Simulation summary

1. Mg2Pd3Si in R-3m, Al incorporated on the Si sublattice, 1 in 4: SCAN+rVV10 density of states within about 0.4 eV of the Fermi level 0.266 states/eV per atom
2. LaO4Sr in Cm, (010) face, 8.1 Å film: GGA-PBEsol density of states within about 0.2 eV of the Fermi level 1.065 states/eV per atom
3. titanium monoselenide in P-6m2, (11-20) face, 10.1 Å film: HSE theoretical band gap 0.0 eV
4. Ga3In5S3Se5 in P3m1, neutral vacant Ga site (site 1 of 3), 48-atom cell: HSE06+D3(BJ) theoretical widest gap near the Fermi level 0.290 eV, theoretical gap between filled and empty levels 0.000 eV
5. As4Fe4SeTe3 in P1: r²SCAN theoretical band gap 0.9 eV
6. CoIrLa in Imma: vdW-DF-cx volume 17 Å³ per atom
7. manganese disulfide in P6_3mc, 2D sheet, 2 layers: MS1 net magnetic moment 1.0 μB per atom
8. Co2CuNi3 in P-3m1, neutral vacant Cu site, 36-atom cell: GGA-PBEsol density of states within about 0.4 eV of the Fermi level 1.258 states/eV per atom, spin polarisation near the Fermi level -61.99 %, net spin moment of the cell 30.63 μB, largest spin moment on one atom 1.761 μB
9. Ni4Sn2YZn in R-3m: SevenNet-0 (machine-learned potential) lowest optical phonon at the zone centre (negative if imaginary) 58.40 cm⁻¹
10. NaCl-type neptunium monophosphide, Se incorporated on the P sublattice, 6.25% Se: r²SCAN (remark: doubtful: the cells may be in different spin or electronic states, so their differences needn't come from the stated change) density of states within about 0.4 eV of the Fermi level 0.865 states/eV per atom, spin polarisation near the Fermi level 73.77 %, net spin moment of the cell 62.07 μB, largest spin moment on one atom 3.562 μB
11. In5Pt in Fmmm: HSE density of states within about 0.4 eV of the Fermi level 0.199 states/eV per atom
12. Hf3N6Ti2Zr in P4/mmm, neutral vacant N site (next to 2 Hf and 4 Ti), 48-atom cell: GGA-PBEsol density of states within about 0.4 eV of the Fermi level 0.377 states/eV per atom